Simulation summary

bare Ta(110), surface Ta atom (bonded to 10 Ta, and to 2 C and 2 O of the adsorbate; level with the adsorbate-free surface's top heavy atom) beside the adsorbed product of the step Ru(dmbd)(CO)3 → Ru(dmbd)(CO)2* + CO* (dmbd = 2,3-dimethylbutadiene), coverage 0.81 per nm² by r²SCAN+rVV10 (remark: the product may have lower forms) => shortest Ta(surface)–C(adsorbate) bond length 2.20 Å, longest Ta–C bond length to the adsorbate 2.21 Å